DFT results

amorphous InGaZnO4 (cooled at 270 K/ps), O atom (neighbours Ga at 1.89 Å (which has 4 O), Zn at 2.06 Å (4 O), In at 2.27 Å (4 O), In at 2.45 Å (5 O); 2.45 Å from the defect) at an O vacancy (charge +1; the missing O was bonded to 3 In and 1 Ga; nearest metals In at 1.5 Å, In at 2.1 Å, In at 2.4 Å, Ga at 2.8 Å and In at 3.6 Å) by HSE06 on r²SCAN geometries (remark: not checked against measurements; a learned potential made the glass; this form is never the stable one in HSE06) -> isotropic component of the ¹⁷O hyperfine tensor -59.5 MHz, ¹⁷O hyperfine coupling Axx (smallest-magnitude principal value) -52.9 MHz, intermediate-magnitude ¹⁷O A-tensor principal component -53.1 MHz, largest-magnitude principal value of the ¹⁷O hyperfine tensor -72.6 MHz